At the BEEF-vdW level, a (001) slab of orthorhombic LaCoO₃ (Pnma) (10.8 Å thin film) shows a near-Fermi-level density of states (DOS, window half-width ≈ 0.2 eV) of 0.799 states/eV per atom, a spin polarization P close to the Fermi level of -62.18 % and a highest spin magnetic moment among all atomic sites of 1.760 μB.
At the MGGAC level, a (110) slab of tetragonal LaSb (P4/mmm) (8.8 Å thin film) (remark: doubtful) shows a near-Fermi-level density of states (DOS, window half-width ≈ 0.2 eV) of 0.421 states/eV per atom.
At the HSE12s level, a (100) slab of tetragonal SrCaNb₂O₆ (I4̄2m) (8.4 Å thin film) shows a near-Fermi-level density of states (DOS, window half-width ≈ 0.2 eV) of 0.338 states/eV per atom.
According to r2SCAN+SOC, tetragonal LaPd₂SbP (P4/nmm) (remark: doubtful) has a near-Fermi-level density of states (DOS, window half-width ≈ 0.2 eV) of 0.346 states/eV per atom.
At the rVV10+SOC level, a (100) slab of monoclinic Au₆Ag₂Zn₃ (C2/m) (9.2 Å thin film) (remark: doubtful) shows a near-Fermi-level density of states (DOS, window half-width ≈ 0.2 eV) of 0.358 states/eV per atom.
At the DFT (r2SCAN) level, the (11-20) surface of YNi2Ga (P63/mmc) (10.2 Å film) shows a near-Fermi-level density of states (DOS, window half-width ≈ 0.2 eV) of 0.627 states/eV per atom.
At the r2SCAN+rVV10 level, a (101̄0) slab of hexagonal Zr₃PtNi₂Zn₃ (P6̄2m) (6.0 Å thin film) shows a near-Fermi-level density of states (DOS, window half-width ≈ 0.2 eV) of 0.946 states/eV per atom.
At the r2SCAN+SOC level, a (101̄0) slab of trigonal Pd₂Ag₇ (P3̄1m) (8.5 Å thin film) (remark: doubtful) shows a near-Fermi-level density of states (DOS, window half-width ≈ 0.2 eV) of 0.384 states/eV per atom.
At the hybrid DFT (HSE06) level, a (112̄0) slab of rhombohedral La₃Pd₂Ag (R3̄c) (11.5 Å thin film) shows a near-Fermi-level density of states (DOS, window half-width ≈ 0.2 eV) of 0.755 states/eV per atom.
According to N12, Ti8Si (I4/mmm) has a near-Fermi-level density of states (DOS, window half-width ≈ 0.2 eV) of 1.297 states/eV per atom.
At the optB86b-vdW level, a (001) slab of orthorhombic SrPd₅Bi₂ (Immm) (5.7 Å thin film) shows a near-Fermi-level density of states (DOS, window half-width ≈ 0.2 eV) of 0.893 states/eV per atom.
According to HSE12s+SOC, a (010) slab of orthorhombic YTaN₂ (Pnma) (4.8 Å thin film) has a near-Fermi-level density of states (DOS, window half-width ≈ 0.2 eV) of 0.441 states/eV per atom.
According to MS-B86bl, a (110) slab of L21 Ni₂CuSb (10.4 Å thin film) has a near-Fermi-level density of states (DOS, window half-width ≈ 0.2 eV) of 0.604 states/eV per atom.
At the r2SCAN-L level, a (010) slab of orthorhombic Ti₃Ir₂NiIn₂Al (Amm2) (19.0 Å thin film) shows a near-Fermi-level density of states (DOS, window half-width ≈ 0.2 eV) of 0.615 states/eV per atom.
At the DFT (PBEsol) level, a (001) slab of tetragonal TiPd₂ (I4/mmm) (4.3 Å thin film) shows a near-Fermi-level density of states (DOS, window half-width ≈ 0.2 eV) of 1.046 states/eV per atom.
According to DFT (r2SCAN), a (010) slab of monoclinic RhCu₅ (C2/m) (3.6 Å thin film) has a near-Fermi-level density of states (DOS, window half-width ≈ 0.2 eV) of 0.590 states/eV per atom.
According to DFT (r2SCAN), LaPdCuSn2 (P4/nmm) has a near-Fermi-level density of states (DOS, window half-width ≈ 0.2 eV) of 0.409 states/eV per atom.
At the DFT (PBEsol) level, a (110) film of La2Sc (about 10 Å thick) shows a near-Fermi-level density of states (DOS, window half-width ≈ 0.2 eV) of 1.804 states/eV per atom.
At the r2SCAN+SOC level, a (010) slab of triclinic TaNb₃Mo (P1̄) (10.3 Å thin film) shows a near-Fermi-level density of states (DOS, window half-width ≈ 0.2 eV) of 1.007 states/eV per atom.
At the HSEsol level, monoclinic Au₄Ag₃In₂ (C2/m) shows a near-Fermi-level density of states (DOS, window half-width ≈ 0.2 eV) of 0.246 states/eV per atom.
According to optB88-vdW, tetragonal RuIr₄ (I4/m) has a near-Fermi-level density of states (DOS, window half-width ≈ 0.2 eV) of 0.889 states/eV per atom.
At the hybrid DFT (HSE06) level, the (100) surface of Pt2Au (I4/mmm) (5.6 Å film) shows a near-Fermi-level density of states (DOS, window half-width ≈ 0.2 eV) of 0.937 states/eV per atom.
According to hybrid DFT (HSE06), a (110)-oriented film of MgScAu₂ (thickness ≈ 9 Å, Cu substituted for the outermost Au) has a near-Fermi-level density of states (DOS, window half-width ≈ 0.2 eV) of 0.430 states/eV per atom.
According to SOGGA, a (101) slab of tetragonal Ca₃La₄ (I4/mmm) (11.1 Å thin film) has a near-Fermi-level density of states (DOS, window half-width ≈ 0.2 eV) of 1.555 states/eV per atom.
At the HISS level, a (100) slab of orthorhombic MoCoP (Pnma) (5.7 Å thin film) shows a near-Fermi-level density of states (DOS, window half-width ≈ 0.2 eV) of 0.346 states/eV per atom.
At the rMS-RPBEl level, tetragonal CeCo₂Ge₂ (I4/mmm) shows a near-Fermi-level density of states (DOS, window half-width ≈ 0.2 eV) of 1.128 states/eV per atom, a spin polarization P close to the Fermi level of 38.96 % and a highest spin magnetic moment among all atomic sites of 0.522 μB.
At the hybrid DFT (HSE06) level, the (100) surface of Y8FeGa2 (C2/m) (8.5 Å film) shows a near-Fermi-level density of states (DOS, window half-width ≈ 0.2 eV) of 0.370 states/eV per atom.
According to DFT (PBEsol), the (100) surface of Ta2Ru5As (Pbam) (10.8 Å film) has a near-Fermi-level density of states (DOS, window half-width ≈ 0.2 eV) of 0.697 states/eV per atom.
According to hybrid DFT (HSE06), the (100) surface of Zr2Rh2Au (P4/mbm) (11.0 Å film) (remark: doubtful: the cells may differ in a second way, such as a distortion that only some of them made, so their differences needn't come from the stated change) has a near-Fermi-level density of states (DOS, window half-width ≈ 0.2 eV) of 0.406 states/eV per atom.
At the DFT (r2SCAN) level, a (110) slab of orthorhombic NiSbAs (Pmn2₁) (8.9 Å thin film) shows a near-Fermi-level density of states (DOS, window half-width ≈ 0.2 eV) of 0.212 states/eV per atom.
According to DFT (PBEsol), a (112̄0) slab of rhombohedral RuCo₂Ni (R3m) (5.1 Å thin film) has a near-Fermi-level density of states (DOS, window half-width ≈ 0.2 eV) of 1.443 states/eV per atom, a spin polarization P close to the Fermi level of -31.13 % and a highest spin magnetic moment among all atomic sites of 1.903 μB.
According to vdW-DF-cx, the (110) surface of Ta2Nb2Mn (I4/mmm) (8.9 Å film) has a near-Fermi-level density of states (DOS, window half-width ≈ 0.2 eV) of 1.100 states/eV per atom.